a shorted capacitor of wurtzite Ga0.67Sc0.33N (0001) between B-ended ZrB2(0001) electrodes, 8 cation planes thick, ordered alloy with zigzag chains of the rarer cation, AlB2-type ZrB2 strained to fit the film, abrupt single-domain model, at the interface that the polarization points away from; r²SCAN+rVV10 (remark: not checked against measurements); N_contacts/A for N(film)–B(electrode) 10.6 per nm²; minimum N(film)–B(electrode) interatomic distance d_min 1.55 Å; ⟨d⟩ of N(film)–B(electrode) contacts 1.56 Å; N_contacts/A for Sc(film)–B(electrode) 21.1 per nm²; minimum Sc(film)–B(electrode) interatomic distance d_min 2.67 Å; ⟨d⟩ of Sc(film)–B(electrode) contacts 2.82 Å